Within r2SCAN+D3(BJ), a sheet of V2O5 [P21/c] (1 layer) is found to have an electron affinity of 6.4 eV. In the lab, V2O5 (Pmmn) shows an electron affinity of 6.46 eV.

The (110) surface of KLiO [Cmce] (12.8 Å film) was studied in r2SCAN+D4, where its electron affinity equals 0.8 eV.

A (11-20)-oriented surface of NaHS [No. 160] (15.5-Å-thick slab) was studied in DFT (PBEsol), where its electron affinity equals 2.3 eV.

A sheet of Mo2SSe2Te [Cm] (2 layers) was studied in HISS (remark: doubtful), where its electron affinity equals 4.2 eV.

A sheet of PbZnTe2 [R3m] (1 layer) was studied in N12 (remark: doubtful), where its electron affinity equals 4.0 eV.

Within HSE06 hybrid DFT, a (100)-oriented surface of Ba2HgAsBi [No. 36] (9.6-Å-thick slab) is found to have an electron affinity of 2.9 eV.

Within r2SCAN+SOC, a (11-20)-oriented surface of CaZnGe [No. 194] (8.5-Å-thick slab) is found to have an electron affinity of 3.3 eV.

A (001)-oriented surface of DyVO4 [No. 88] (5.6-Å-thick slab) was studied in r2SCAN meta-GGA (remark: doubtful: the cell isn't fully relaxed), where its electron affinity equals 5.2 eV.

Within DFT-LDA, the (11-20) surface of Al4PAs3 [P3m1] (6.0 Å film) is found to have an electron affinity of 4.6 eV.

Within DFT-LDA, a (100)-oriented surface of LaAgOSe [No. 129] (8.2-Å-thick slab) is found to have an electron affinity of 3.1 eV.

Within DFT-LDA, a (11-20)-oriented surface of MgZn4S3Te2 [No. 160] (8.0-Å-thick slab) is found to have an electron affinity of 3.7 eV.

Within DFT-LDA, a (001)-oriented surface of BeTlBr3 [No. 12] (10.8-Å-thick slab) is found to have an electron affinity of 3.2 eV.